| formula | symmetry | case | method | density of states within about 0.4 eV of the Fermi level [states/eV per atom] |
|---|---|---|---|---|
| Ta₂WMo₂ | Fmm2, #42 | neutral vacancy on the Ta sublattice (V_Ta) (next to 4 Mo and 4 Ta), periodic cell with 35 atoms | HSE06 hybrid DFT | 0.543 |